Computed values

Calculations on vacancy-ordered double perovskite cesium hexaiodoplatinate with BLYP yield a heat of formation of -1.2 eV/atom. Calculations on a freestanding sheet of HfS3SeZr with GGA-PBEsol yield a heat of formation of -1.5 eV/atom.